DFT results

PET-MAD-S 1.6 (machine-learned potential) predicts that Al4AsSb3 (space group P-4m2) (remark: without LO-TO splitting) has a maximum zone-center phonon frequency (no LO-TO splitting) of 350 cm-1.
HSE06 gives rhombohedral Mo$_3$Co$_3$Al$_2$ (space group R32) (P = 12 GPa) a computed electronic band gap of 0.00 eV.
r²SCAN+SOC gives cubic MgZrPtAg (space group F$\bar{4}$3m) a volume per atom of 17.9 Å3/atom.
r2SCAN gives Mg3ZnO4 (space group C2/m) (+1.6% biaxial strain in the (010) plane, other dimensions held) an E$_{strain}$ of 6.012 meV/atom and an average of the two in-plane principal stresses (tension taken as positive) of 6.476 GPa.